Within HSE06, the tetragonal FePt₄Ni₃ (100) surface [I4/mmm] (5.7 Å film) is found to have a density of states within about 0.2 eV of the Fermi level of 0.406 states/eV per atom, a spin polarisation near the Fermi level of -44.25 % and a largest spin moment on one atom of 3.719 μB.
tetragonal Ni₂AgAl₃ [P4/mmm] was studied in LDA (remark: doubtful: it includes the strain energy of another functional's geometry), where its energy of formation equals -0.5 eV/atom.
Magnesium at the tantalum position (6-fold site) in Ta₄AlC₃ MAX phase (12.5% Mg) was studied in LDA+SOC, where its density of states within about 0.4 eV of the Fermi level equals 0.260 states/eV per atom.
Within r²SCAN+SOC, monoclinic Ir₈SnP₂₃ [Pm] is found to have a theoretical widest gap near the Fermi level of 0.238 eV and a theoretical gap between filled and empty levels of 0.000 eV.
the rhombohedral Fe₂Co₃ (101̄1) surface [R3̄m] (8.5 Å film) was studied in GGA-PBEsol (remark: not the ground state), where its work function equals 4.6 eV.
Within HSE06, the (10-10) surface of Rh7Co2 [P-31m] (7.9 Å film) (remark: not the ground state; doubtful: it includes the strain energy of another functional's geometry) is found to have a surface energy of 2.1 J/m2.
Tantalum at the tungsten position in triclinic cupric tungstate (1 in 4) was studied in PBE0-1/3 (remark: not the ground state), where its theoretical gap between filled and empty levels equals 2.809 eV, its net spin moment of the cell equals 3 μB and its largest spin moment on one atom equals 0.818 μB.
A neutral vacancy on the tellurium sublattice (4-fold site) in orthorhombic CsUTiTe₅ [Pmma] (32-atom cell, from the pure elements) was studied in MACE-MPA-0 (machine-learned potential), where its defect formation energy equals 1.0 eV.
Within HSE06, the rhombohedral Ba₄Zn₂In (101̄1) surface [R3̄m] (4.9 Å film) is found to have a work function of 2.1 eV.
Within GGA-PBEsol, La substituting for Eu in Eu2MgSi2O7 [P-421m] (1 in 8) is found to have a density of states within about 0.4 eV of the Fermi level of 0.541 states/eV per atom, a spin polarisation near the Fermi level of 60.49 %, a net spin moment of the cell of 49.45 μB and a largest spin moment on one atom of 6.795 μB.
A neutral Ti vacancy in CaLaTi2O6 [R32] (40-atom cell) was studied in GGA-PBEsol, where its density of states within about 0.4 eV of the Fermi level equals 0.000 states/eV per atom.
the tetragonal ordered GaP₀.₈Sb₀.₂ (100) surface [I4̄] (8.8 Å film) was studied in r²SCAN, where its surface energy equals 1.1 J/m2.
A neutral vacancy on the nickel sublattice (site 2 of 2) in rhombohedral MgNi₂AsO₆ [R3] (40-atom cell) was studied in r²SCAN, where its mean outward shift of the defect site's first shell of neighbours equals 0.117 Å and its largest shift of a host atom equals 0.291 Å.
tetragonal Hf₂ZrTiPd₄Ge₈ [I4mm] was studied in r²SCAN+SOC, where its density of states within about 0.4 eV of the Fermi level equals 0.529 states/eV per atom and its energy of mixing from HfTiPd2Ge4 and HfZrPd2Ge4 in the P4mm structure equals 6.078 meV/atom.
Within r²SCAN, Ge3Si [P21/m] is found to have a volume of 22 Å³/atom.
A neutral tungsten antisite on the cobalt site in hexagonal W₂Ru₃Co₃ [P6̄m2] (24-atom cell) was studied in GGA-PBEsol, where its density of states within about 0.4 eV of the Fermi level equals 0.904 states/eV per atom.
the orthorhombic Rh₅Si₃ (010) surface [Pbam] (15.2 Å film) was studied in OFR2 (remark: doubtful: it includes the strain energy of another functional's geometry), where its surface energy equals 2.1 J/m2.
Within r²SCAN-L, orthorhombic TaGeTe₄ [Cmc2₁] (remark: doubtful: it includes the strain energy of another functional's geometry) is found to have an energy of formation of -0.2 eV/atom.
Within DD-RSH-CAM, triclinic Zn₁₂Sb₅As₃O₂₄ [P1] is found to have a theoretical band gap of 5.7 eV.
Within HSE06, the orthorhombic Ca₃PbH₂ (110) surface [Cmcm] (13.9 Å film) (remark: doubtful: it includes the strain energy of another functional's geometry) is found to have a surface energy of 0.8 J/m2.
The (10-10) surface of TiPdSi [P-62m] (9.2 Å film) was studied in HSE06, where its density of states within about 0.2 eV of the Fermi level equals 0.441 states/eV per atom.
rhombohedral ordered In₃Se₁.₅S₂.₅ [R3m] was studied in GGA-PBEsol, where its density of states within about 0.4 eV of the Fermi level equals 0.322 states/eV per atom.
Within GGA-PBEsol, the cubic RhCoAl₂ (110) surface [Fm3̄m] (12.3 Å film) is found to have a density of states within about 0.2 eV of the Fermi level of 0.452 states/eV per atom.
Within HISS, the (001) surface of Ca3TaN3 [Cmcm] (7.6 Å film) is found to have an ionization energy of 3.3 eV.